At the DFT-PBE level, the (11-20) surface plane of delafossite copper indium oxide in R-3m (5.0-Å-thick slab) shows a mean nearest-neighbour (NN) spacing of 1.902 Å, a distance between the top and bottom atomic planes of the slab of 3.311 Å and a shortest nearest-neighbor distance of 1.809 Å.
Experiment gives CdTe (F-43m) an ionisation energy of 5.7 eV. According to DFT (LDA), the (11-20) surface plane of wurtzite cadmium(II) telluride in P6_3mc (6.9-Å-thick slab) has an ionisation energy of 5.62 eV.